Calculated properties

clean TiN(100) surface, surface Ti atom (bonded to 5 N, and to N of the adsorbate; 0.2 Å above the adsorbate-free surface's top heavy atom) beside intact adsorbed NH2, θ = 0.86 nm⁻² / r2SCAN+rVV10 / Ti-N bond length (min) 2.12 Å / d$_{max}$(Ti–N) 2.31 Å / substrate–adsorbate bond distance d(Ti–N) 1.94 Å